First-principles data

Rh2O3(II)-type Ga2O3, (100) face, 11.0 Å thick film | HISS (remark: doubtful: it includes the strain energy of another functional's geometry) | E_surf: 1.29 J/m²
Ga3Al3Sb2PAs3 (Cm), (010) surface, 6.1 Å film | PET-OMat-S (machine-learned potential) | E_surf: 0.58 J/m²
Ni3Ru5 (P-6m2, hexagonal), (11-20) face, 4.0 Å thick film | SevenNet-0 (machine-learned potential) | E_surf: 2.71 J/m²
AsBeLi (P63mc, hexagonal), (11-20) face, 9.6 Å thick film | r2SCAN+D4 (remark: doubtful: it includes the strain energy of another functional's geometry) | E_surf: 0.95 J/m²
PuSbTe (P4/nmm, tetragonal), (100) face, 8.5 Å thick film | PET-OMat-S (machine-learned potential) | E_surf: 0.68 J/m²
AlTaTi (P63/mmc, hexagonal), (10-10) face, 15.8 Å thick film | r2SCAN+rVV10 | E_surf: 2.77 J/m²
U2Co2Al (P4/mbm), (100) surface, 14.0 Å film | DFT-LDA (remark: doubtful: it includes the strain energy of another functional's geometry) | E_surf: 2.49 J/m²
Ba2SrSeO6 (Fm-3m), (110) surface, 5.9 Å film | BLYP (remark: doubtful: it includes the strain energy of another functional's geometry) | E_surf: 0.97 J/m²